Simulation summary

| Crystal | Space group | Case | Functional | Remark | Result |
|---|---|---|---|---|---|
| V3Mo | Fm-3m | - | r2SCAN meta-GGA | - | electronic DOS in a window of about ±0.2 eV centered on the Fermi energy 1.404 states/eV per atom; mean magnitude of the group velocity on the Fermi surface 4.238 10⁵ m/s |
| CdHfN2 | R-3m | +1.6% biaxial strain in the (0001) plane | r2SCAN meta-GGA | doubtful: two programs disagree under PBEsol | static εr 88.9 |
| Sc₂In₂YN₅ | R3m, no. 160 | - | DFT (PBEsol) | - | frequency of the lowest Γ-point optical mode (negative values denote imaginary frequencies) 78.82 cm-1; mean clamped-ion dielectric constant 9.342; static refractive index n(0) averaged over directions 3.056 |
| CaAl2Te4 | P4/nbm | -0.5% biaxial strain in the (001) plane | r2SCAN meta-GGA | - | frequency of the lowest Γ-point optical mode (negative values denote imaginary frequencies) 44.16 cm-1; mean clamped-ion dielectric constant 7.018; static refractive index n(0) averaged over directions 2.649 |
| ZrCu₂In | Fm-3m, no. 225 | - | HSE06 hybrid DFT | - | calculated energy band gap 0.00 eV |
| V₂Mn₃Al | P4/mmm, no. 123 | - | AM05 | doubtful | electronic DOS in a window of about ±0.2 eV centered on the Fermi energy 0.839 states/eV per atom; spin polarisation in the vicinity of the Fermi level -37.73 %; maximum spin magnetic moment on a single atom 1.965 μB |
| HgZnSSe | P3m1, no. 156 | biaxially strained by +1% in the (0001) plane | optPBE-vdW | - | ΔE vs. the undeformed cell 1.151 meV per atom; average in-plane stress (σxx + σyy)/2 (tensile > 0) 0.777 GPa |
| Ta5Pb | Cmmm | - | HSE06 hybrid DFT | without LO-TO splitting | highest Γ-point phonon frequency 191 cm-1 |
| HgPb₃Sn₂Te₆ | C2/m, no. 12 | - | PET-OMAD-S (machine-learned potential) | - | bulk elastic modulus 44 GPa |
| Cd4ZnS5 | I-4m2 | - | DFT (PBEsol) | without LO-TO splitting | highest Γ-point phonon frequency 300 cm-1 |
| Ru₂AlSn | P4/mmm, no. 123 | - | rMS-RPBEl | doubtful: it includes the strain energy of another functional's geometry | mixing enthalpy with respect to Pm-3m RuAl and Pm-3m RuSn -16.03 meV per atom |
| BeZn2Te3 | Imm2 | - | DFT (PBEsol) | - | frequency of the lowest Γ-point optical mode (negative values denote imaginary frequencies) 55.87 cm-1; mean κ_lat (T = 300 K) 17.87 W m⁻¹ K⁻¹; direction-averaged lattice contribution to the thermal conductivity at room temperature with every element isotopically pure 18.71 W m⁻¹ K⁻¹ |